Calculated properties

Task: estimate the r²SCAN result for V_O + F near the interface of a-Al$_2$O$_3$ on a-In$_3$GaZn$_2$O$_8$ (z = 0.4 Å into amorphous In$_3$GaZn$_2$O$_8$, with z = 0 at interface 1) (remark: one site in one model; a lower structure may be missing; not checked against measurements).
Answer: E$_{bind}$ (> 0 if bound) relative to interstitial F 5.9 Å into amorphous In$_3$GaZn$_2$O$_8$, E$_F$ at VBM (a-In$_3$GaZn$_2$O$_8$) 0.79 eV, energy to release F to an interstitial site 5.9 Å into amorphous In$_3$GaZn$_2$O$_8$, Fermi level at mid-gap of amorphous In$_3$GaZn$_2$O$_8$ 0.79 eV and E$_{bind}$ (> 0 if bound) relative to interstitial F 5.9 Å into amorphous In$_3$GaZn$_2$O$_8$, E$_F$ at CBM (a-In$_3$GaZn$_2$O$_8$) 0.79 eV